DFT results

Co on Si's site near the interface of pseudomorphic Si0.75Ge0.25 on Si(001), 2.1 Å into the Si0.75Ge0.25 from interface 1, at a site bonded to 4 Si | HSE06 (remark: one site in one model; this method missed its lab check) | 59Co isotropic hyperfine interaction at the main spin-bearing atom, charge state -2 -97.8 MHz